DFT results

r²SCAN gives Ba3Sr4O7 (space group Immm) (-3.6% uniaxial strain along [001]) an E$_{strained}$ − E$_{unstrained}$ of 9.346 meV/atom and a tension-positive uniaxial stress of -4.412 GPa.
PET-OMat-S (machine-learned potential) predicts that Sr4SiGeO8 (space group F222) (+1.5% shear strain between [100] and [001]) has an E$_{strained}$ − E$_{unstrained}$ of 0.343 meV/atom and a shearing stress (τ) of 0.470 GPa.
r2SCAN+D3(BJ) gives Al2 Mg2 S3 Te2 (space group P$\bar{3}$m1, trigonal) ((0001) biaxial strain, ε = -2.4%) an E$_{strained}$ − E$_{unstrained}$ of 10.80 meV/atom and an average in-plane normal stress (+ tensile, − compressive) of -3.147 GPa.
MACE-MPA-0 (machine-learned potential) gives Cr1 Ir3 (space group Pm$\bar{3}$m, cubic) (under uniaxial strain of +1% in the [111] direction) an E$_{strained}$ − E$_{unstrained}$ of 2.649 meV/atom and a tension-positive uniaxial stress of 5.998 GPa.
GGA-PBEsol predicts that S1 Se1 Te4 Zn6 (space group I222, orthorhombic) (under biaxial strain of -2.4% in the (010) plane, other dimensions fixed) has an E$_{strained}$ − E$_{unstrained}$ of 12.68 meV/atom and an average in-plane normal stress (+ tensile, − compressive) of -3.906 GPa.
r²SCAN predicts that cristobalite-type PNO (space group I2$_1$2$_1$2$_1$, orthorhombic) ((010) biaxial strain, ε = -3%) has an E$_{strained}$ − E$_{unstrained}$ of 16.11 meV/atom and an average in-plane normal stress (+ tensile, − compressive) of -6.637 GPa.
rVV10 predicts that Ag1 C1 N1 O1 (space group P2$_1$/m, monoclinic) ((001) biaxial strain, ε = +1%) has an E$_{strained}$ − E$_{unstrained}$ of 0.224 meV/atom and an average in-plane normal stress (+ tensile, − compressive) of 0.238 GPa.
EAM (force field) predicts that B2 nickel monoaluminide (sheared by +6.75% between the [001] and [110] axes) has an E$_{strained}$ − E$_{unstrained}$ of 19.74 meV/atom and a shearing stress (τ) of 8.242 GPa.
CHGNet 0.3.0 (machine-learned potential) gives Heusler FeCo$_2$Ga (under uniaxial strain of +0.75% in the [111] direction) an E$_{strained}$ − E$_{unstrained}$ of 0.388 meV/atom and a tension-positive uniaxial stress of 1.336 GPa.
r²SCAN predicts that chalcopyrite copper indium sulfide (space group I$\bar{4}$2d, tetragonal) (under biaxial strain of -3% in the (100) plane, other dimensions fixed) has an E$_{strained}$ − E$_{unstrained}$ of 20.32 meV/atom and an average in-plane normal stress (+ tensile, − compressive) of -5.484 GPa.
BEEF-vdW predicts that Mg2Zn3S5 (space group R3m) (+2.25% shear strain between [1-100] and [11-20]) has an E$_{strained}$ − E$_{unstrained}$ of 0.888 meV/atom and a shearing stress (τ) of 0.609 GPa.
PET-OMat-S (machine-learned potential) predicts that C1 Fe2 Ga2 Y1 (space group P4/mmm, tetragonal) ((001) biaxial strain, ε = -3%) has an E$_{strained}$ − E$_{unstrained}$ of 28.76 meV/atom and an average in-plane normal stress (+ tensile, − compressive) of -11.84 GPa.
r²SCAN gives wurtzite aluminum nitride (space group P6$_3$mc, hexagonal) ((11$\bar{2}$0) biaxial strain, ε = -0.8%) an E$_{strained}$ − E$_{unstrained}$ of 1.919 meV/atom and an average in-plane normal stress (+ tensile, − compressive) of -3.450 GPa.
r2SCAN+rVV10+SOC gives H2 I1 La1 (space group P$\bar{3}$m1, trigonal) (sheared by +3.6% between the [11$\bar{2}$0] and [0001] axes) an E$_{strained}$ − E$_{unstrained}$ of 0.710 meV/atom and a shearing stress (τ) of 0.295 GPa.
GGA-PBEsol gives Au1 Bi1 S2 (space group R$\bar{3}$m, rhombohedral) (under biaxial strain of +1.5% in the (0001) plane, other dimensions fixed) an E$_{strained}$ − E$_{unstrained}$ of 3.321 meV/atom and an average in-plane normal stress (+ tensile, − compressive) of 1.226 GPa.
PET-OMAD-S (machine-learned potential) predicts that Fe1 Ga5 Hf1 (space group P4/mmm, tetragonal) (under uniaxial strain of -1.2% in the [100] direction) has an E$_{strained}$ − E$_{unstrained}$ of 1.096 meV/atom and a tension-positive uniaxial stress of -1.872 GPa.